Calculated properties

According to hybrid DFT (HSE06), MgNiSi (Pnma, orthorhombic) (remark: doubtful: it includes the strain energy of another functional's geometry) has a formation energy of -0.43 eV/atom.
At the DFT (r2SCAN) level, Sn substituting for Co in Co2AlSi2 (P-3m1) (1 in 12) shows a lattice constant a of 3.976 Å, a lattice constant c of 4.627 Å, a mean distance from the doped site to its 11 nearest neighbours of 2.692 Å and a change in volume per atom of 5.296 %.
According to r²SCAN+SOC, the (10-10) surface of La3AuAl3Si2 (P-62m) (12.5 Å film) has a work function of 2.41 eV.
According to hybrid DFT (HSE06), a (11-20) film of ZnAlPS (about 13 Å thick (on the ordered crystal's own axes), with Sb for the outermost P) has an ionization energy of 5.99 eV.
According to DFT (PBEsol), ScPSe (P4/nmm) has a formation energy of -1.34 eV/atom.
At the hybrid DFT (HSE06) level, the (010) surface of MgCd2STe2 (Imm2) (13.2 Å film) shows a surface energy of 0.23 J/m2.
At the hybrid DFT (HSE06) level, RbAlBiH (P3m1, trigonal) shows a volume of 28.3 Å³/atom.
At the DFT (r2SCAN) level, Ti₂NbCN₂(1 1 0) (I4mm, tetragonal) (d_slab = 6.4 Å) shows a work function of 2.98 eV.